DFT results

Compound  Space group  System  Functional  Remark  Energy of formation [eV]
antiperovskite Rb3AuO  Pm-3m  neutral argon in an interstitial position (Ar_i), 40-atom cell, from the pure elements  DFT (PBEsol)  -  0.7
VMoNbS6  -  neutral sulfur vacancy (Vac_S) (next to 2 Mo and 1 V) in a sheet, 27-atom cell, from the pure elements  DFT (PBEsol)  -  2.7
Mg5AgSn4  P4/mmm  neutral hydrogen in an interstitial position (H_i), 40-atom cell, from the pure elements  PET-MAD-S 1.6 (machine-learned potential)  -  0.8
InAlS3  P6_3/mmc  neutral indium vacancy (VIn), 30-atom cell, from the pure elements  PET-OMat-S (machine-learned potential)  -  4.6
Ac3O4I  P4/mmm  neutral I vacancy, 32-atom cell, from the pure elements  hybrid DFT (HSE06)  doubtful: it includes the strain energy of another functional's geometry  3.8
MgLa2Pd2  P4/mbm  neutral magnesium vacancy (VMg), 30-atom cell, from the pure elements  DFT (PBEsol)  -  1.5
Zn7SSe6  Imm2  neutral zinc vacancy (VZn) (site 2 of 4), 28-atom cell, from the pure elements  DFT (r2SCAN)  -  3.9
AuCu3Sn2Bi2  P3m1  neutral Bi vacancy (next to 3 Au and 3 Cu), 32-atom cell, from the pure elements  optB88-vdW  doubtful: it includes the strain energy of another functional's geometry  0.8
YCu6Ga6  C2/m  neutral gallium vacancy (VGa) (site 2 of 3), 26-atom cell, from the pure elements  DFT (PBEsol)  -  1.6
ordered MoS1.2Se0.8  Cm  neutral sulfur-on-molybdenum antisite (SMo) (next to 5 S and 1 Se), 30-atom cell, from the pure elements  HSE06+D3(BJ)  doubtful: it includes the strain energy of another functional's geometry  6.3
TaTi7Si7Ge  Pm  neutral silicon vacancy (VSi) (site 1 of 7), 32-atom cell, from the pure elements  hybrid DFT (HSE06)  doubtful: it includes the strain energy of another functional's geometry  2.1
MgPd5Ga  P4/mmm  neutral palladium-on-magnesium antisite (PdMg), 28-atom cell, from the pure elements  mBEEF  doubtful: it includes the strain energy of another functional's geometry  1.9